Simulation summary

formula  case  theory  remark  result
F-43m CdTe host with nitrogen incorporated at 6.25% of the tellurium lattice positions (9.0×10²⁰ cm⁻³)  periodically repeated neutral impurity, at the pure host's r2SCAN+rVV10 lattice constants, SOC not included  LAK on r²SCAN geometries  not checked against measurements  ΔE_VBM (doped minus undoped, host cores aligned) 0.005 eV; remaining spectral weight at the top of the valence band 91 %; N contribution to the valence band maximum 4.5 %; shift of the conduction band minimum on doping, referenced to the host atomic cores -0.380 eV; retained spectral weight at the conduction band minimum (CBM) 84 %; N contribution to the conduction band minimum 4.3 %
GaSb (F-43m) with Ge on 6.25% of the Ga sites (1.1×10²¹ cm⁻³)  periodic array of neutral dopants, at the undoped r2SCAN+rVV10 lattice, no spin-orbit coupling  TASK on r²SCAN geometries  not checked against measurements  ΔE_VBM (doped minus undoped, host cores aligned) -0.063 eV; remaining spectral weight at the top of the valence band 99 %; Ge contribution to the valence band maximum 1.1 %; shift of the conduction band minimum on doping, referenced to the host atomic cores -0.313 eV; retained spectral weight at the conduction band minimum (CBM) 80 %; Ge contribution to the conduction band minimum 9.2 %
InSb (F-43m) with Zn on 6.25% of the In sites (9.0×10²⁰ cm⁻³)  periodic array of neutral dopants, at the undoped r2SCAN+rVV10 lattice, no spin-orbit coupling  r2SCAN meta-GGA  not checked against measurements  ΔE_VBM (doped minus undoped, host cores aligned) 0.078 eV; remaining spectral weight at the top of the valence band 99 %; Zn contribution to the valence band maximum 1.5 %; shift of the conduction band minimum on doping, referenced to the host atomic cores 0.084 eV; retained spectral weight at the conduction band minimum (CBM) 99 %; Zn contribution to the conduction band minimum 2.4 %
F-43m AlP host with tin incorporated at 1.56% of the aluminum lattice positions (3.8×10²⁰ cm⁻³)  periodic dopants in the neutral charge state, lattice vectors of the r2SCAN-relaxed undoped host, spin-orbit effects omitted  HSE06 on r²SCAN geometries  not checked against measurements  ΔE_VBM (doped minus undoped, host cores aligned) -0.018 eV; remaining spectral weight at the top of the valence band 99 %; Sn contribution to the valence band maximum 0.3 %; shift of the conduction band minimum on doping, referenced to the host atomic cores -0.050 eV; retained spectral weight at the conduction band minimum (CBM) 99 %; Sn contribution to the conduction band minimum 2.8 %
InGaZnO4 (R3m) with Ta on 4% of the In sites (4.9×10²⁰ cm⁻³)  crystal with Ga and Zn in separate layers, periodic array of neutral dopants, at the undoped r2SCAN lattice, no spin-orbit coupling  TASK on r²SCAN geometries  not checked against measurements  ΔE_VBM (doped minus undoped, host cores aligned) 0.000 eV; remaining spectral weight at the top of the valence band 99 %; Ta contribution to the valence band maximum 0.0 %; shift of the conduction band minimum on doping, referenced to the host atomic cores -0.046 eV; retained spectral weight at the conduction band minimum (CBM) 99 %; Ta contribution to the conduction band minimum 0.9 %
F-43m CdTe host with iodine incorporated at 1.56% of the tellurium lattice positions (2.3×10²⁰ cm⁻³)  periodically repeated neutral impurity, at the pure host's r2SCAN+rVV10 lattice constants, SOC not included  r2SCAN meta-GGA  not checked against measurements  ΔE_VBM (doped minus undoped, host cores aligned) -0.022 eV; remaining spectral weight at the top of the valence band 97 %; I contribution to the valence band maximum 0.2 %; shift of the conduction band minimum on doping, referenced to the host atomic cores -0.029 eV; retained spectral weight at the conduction band minimum (CBM) 100 %; I contribution to the conduction band minimum 0.5 %
rutile GeO2 (P42/mnm) with a 1.04% F fraction on the O sublattice (7.5×10²⁰ cm⁻³)  periodic dopants in the neutral charge state, lattice vectors of the r2SCAN-relaxed undoped host, spin-orbit effects omitted  LAK on r²SCAN geometries  not checked against measurements  ΔE_VBM (doped minus undoped, host cores aligned) -0.026 eV; remaining spectral weight at the top of the valence band 98 %; F contribution to the valence band maximum 0.1 %; shift of the conduction band minimum on doping, referenced to the host atomic cores -0.070 eV; retained spectral weight at the conduction band minimum (CBM) 99 %; F contribution to the conduction band minimum 0.3 %
GaN (P63mc) with Cl on 6.25% of the N sites (2.7×10²¹ cm⁻³)  periodic array of neutral dopants, at the undoped r2SCAN lattice, no spin-orbit coupling  HSE06 on r²SCAN geometries  not checked against measurements; the structure may be peculiar to so small a cell  ΔE_VBM (doped minus undoped, host cores aligned) -0.185 eV; remaining spectral weight at the top of the valence band 93 %; Cl contribution to the valence band maximum 2.4 %